Crystal & System & Method & Remark & Core-level Ni 2p3/2 binding-energy shift (relative to the substrate's own line) [eV] \\
\hline
clean NiSi(010) (Pnma setting, b the shortest axis) & surface Ni atom (bonded to 4 Si, and to C of the adsorbate; 0.1 Å below the adsorbate-free surface's top heavy atom) beside intact adsorbed CF, coverage 0.89 per nm² & PBEsol ΔSCF on r2SCAN+rVV10 geometries & its lab check passed, but had no case like this; the thin slab distorts; the surface is metastable, as it has a lower form; a bond of the surface opens & -0.65 \\